- a shorted capacitor of polar (Pca21) Hf0.5Zr0.5O2 (001) between W(110) electrodes, 8 cation planes thick, ordered alloy, bcc W strained to fit the film, abrupt single-domain model, polarization counted from cubic fluorite, with 1/2 N added for each outermost cation at its top interface, polarized toward the top interface, at the interface that the polarization points away from: r²SCAN+rVV10 (remark: not checked against measurements) areal density of Hf(film)–W(electrode) contacts 15.1 per nm², smallest interatomic separation between film-side Hf and electrode-side W 2.95 Å, mean separation of film Hf and electrode W atoms in contact across the interface 3.52 Å